DFT results

We ran r2SCAN meta-GGA on Y3PdSn3Ge2 in No. 189 and found that its number of electrons in occupied 5p states per Sn atom is 2.6, its tin 5p band centre (filled states only, Fermi level at zero) is -3.53 eV, its number of electrons in occupied 4s states per Ge atom is 1.4, its germanium 4s band centre (filled states only, Fermi level at zero) is -8.73 eV, its number of electrons in occupied 4p states per Ge atom is 2.9 and its germanium 4p band centre (filled states only, Fermi level at zero) is -3.06 eV.
We ran r2SCAN meta-GGA on La3Co2In4 in No. 174 and found that its number of electrons in occupied 5d states per La atom is 2.3, its lanthanum 5d band centre (filled states only, Fermi level at zero) is -1.97 eV, its number of electrons in occupied 4f states per La atom is 0.2, its lanthanum 4f band centre (filled states only, Fermi level at zero) is -1.24 eV, its number of electrons in occupied 3d states per Co atom is 7.8 and its cobalt 3d band centre (filled states only, Fermi level at zero) is -1.99 eV.
When ZrNiB4 in No. 65 is calculated with r2SCAN meta-GGA, the number of electrons in occupied 4d states per Zr atom is 2.9, the zirconium 4d band centre (filled states only, Fermi level at zero) is -4.12 eV, the number of electrons in occupied 3d states per Ni atom is 8.7, the nickel 3d band centre (filled states only, Fermi level at zero) is -2.99 eV, the number of electrons in occupied 2p states per B atom is 2.6 and the boron 2p band centre (filled states only, Fermi level at zero) is -5.36 eV.
When CrAgAu6 in No. 123 is calculated with r2SCAN meta-GGA, the number of electrons in occupied 3d states per Cr atom is 5.0, the chromium 3d band centre (filled states only, Fermi level at zero) is -1.47 eV, the number of electrons in occupied 4d states per Ag atom is 9.9, the silver 4d band centre (filled states only, Fermi level at zero) is -4.59 eV, the number of electrons in occupied 5d states per Au atom is 9.7 and the gold 5d band centre (filled states only, Fermi level at zero) is -4.49 eV.
We ran r2SCAN meta-GGA on lutetium carbodiimide in No. 167 and found that its number of electrons in occupied 2p states per N atom is 3.9 and its DOS-weighted average of E − E_VBM over occupied N 2p states is -3.10 eV.
When La4CoCu3 in Pmm2 is calculated with r2SCAN meta-GGA, the number of electrons in occupied 3d states per Cu atom is 9.7 and the copper 3d band centre (filled states only, Fermi level at zero) is -3.25 eV.
We ran r2SCAN meta-GGA on Sc4RhPt2Zn in No. 166 and found that its number of electrons in occupied 3d states per Sc atom is 1.9, its scandium 3d band centre (filled states only, Fermi level at zero) is -2.64 eV, its number of electrons in occupied 4d states per Rh atom is 8.4, its rhodium 4d band centre (filled states only, Fermi level at zero) is -2.75 eV, its number of electrons in occupied 5d states per Pt atom is 9.0 and its platinum 5d band centre (filled states only, Fermi level at zero) is -3.98 eV.
We ran r²SCAN+U+rVV10 on K2PbCuCl6 in No. 14 and found that its number of electrons in occupied 3p states per K atom is 6.0, its DOS-weighted average of E − E_VBM over occupied K 3p states is -12.08 eV, its number of electrons in occupied 6s states per Pb atom is 1.9, its DOS-weighted average of E − E_VBM over occupied Pb 6s states is -6.30 eV, its number of electrons in occupied 6p states per Pb atom is 1.3 and its number of electrons in occupied 3d states per Cu atom is 9.3.
When Bi2FeTiO6 in No. 6 is calculated with r²SCAN+U, the number of electrons in occupied 3d states per Ti atom is 1.9, the DOS-weighted average of E − E_VBM over occupied Ti 3d states is -4.64 eV, the number of electrons in occupied 2p states per O atom is 5.0 and the DOS-weighted average of E − E_VBM over occupied O 2p states is -4.08 eV.
When PtAu14Zn in No. 38 is calculated with r2SCAN meta-GGA, the number of electrons in occupied 5d states per Pt atom is 9.2, the platinum 5d band centre (filled states only, Fermi level at zero) is -2.56 eV, the number of electrons in occupied 5d states per Au atom is 9.8, the gold 5d band centre (filled states only, Fermi level at zero) is -4.29 eV, the number of electrons in occupied 3d states per Zn atom is 10 and the zinc 3d band centre (filled states only, Fermi level at zero) is -7.50 eV.
We ran r2SCAN meta-GGA on CoNi15 in P4/mmm and found that its number of electrons in occupied 3d states per Co atom is 7.7, its cobalt 3d band centre (filled states only, Fermi level at zero) is -2.86 eV, its number of electrons in occupied 3d states per Ni atom is 8.8 and its nickel 3d band centre (filled states only, Fermi level at zero) is -2.42 eV.
When LuAuSn in No. 216 is calculated with r2SCAN meta-GGA, the number of electrons in occupied 5s states per Sn atom is 1.4, the DOS-weighted average of E − E_VBM over occupied Sn 5s states is -7.98 eV, the number of electrons in occupied 5p states per Sn atom is 3.1 and the DOS-weighted average of E − E_VBM over occupied Sn 5p states is -3.01 eV.